Computed values

Crystal & Space group & Method & Modulus of rigidity (G) [GPa] & Elastic modulus (E) [GPa] \\
\hline
Ba$_{4}$SrH$_{4}$(CN$_{2}$)$_{3}$ & Pba2, orthorhombic & r2SCAN meta-GGA & 24 & 61 \\
red lead & P-42$_{1}$c, tetragonal & r2SCAN meta-GGA & 19 & 48 \\
Hf2Zr2WC5 & P63/mmc & r2SCAN meta-GGA & 194 & 469 \\
ZnPd3O6 & Cmmm & r2SCAN meta-GGA & 54 & 150 \\
Zr$_{5}$N$_{2}$ & C2/c, monoclinic & r2SCAN meta-GGA & 74 & 192 \\
Bi$_{2}$Pd$_{2}$RuZr$_{2}$ & I4/mmm, tetragonal & r2SCAN meta-GGA & 18 & 49 \\
Zn$_{3}$MgTeS$_{3}$ & Pmn2$_{1}$, orthorhombic & r²SCAN+rVV10 & 26 & 69 \\
Ni$_{3}$Fe & Pmmn, orthorhombic & r2SCAN meta-GGA & 97 & 252 \\
Sr$_{3}$Cl$_{2}$F$_{4}$ & I4/mmm, tetragonal & r2SCAN meta-GGA & 31 & 80 \\
In$_{7}$Au$_{2}$Rh$_{2}$Na & Cmm2, orthorhombic & r2SCAN meta-GGA & 21 & 57 \\
SiTeS & P2$_{1}$/c, monoclinic & r²SCAN+rVV10 & 7 & 18 \\
SnMgI$_{4}$ & P2$_{1}$/m, monoclinic & r2SCAN meta-GGA & 6 & 14 \\
La$_{5}$Ca$_{4}$Ge$_{10}$ & Cmmm, orthorhombic & r2SCAN meta-GGA & 39 & 97 \\
RuNaRb$_{2}$Br$_{6}$ & I4/m, tetragonal & r²SCAN+rVV10 & 7 & 20 \\
GaScCaO$_{4}$ & Pnma, orthorhombic & r2SCAN meta-GGA & 97 & 246 \\
PtPd$_{2}$Se & Cmcm, orthorhombic & r2SCAN meta-GGA & 20 & 57 \\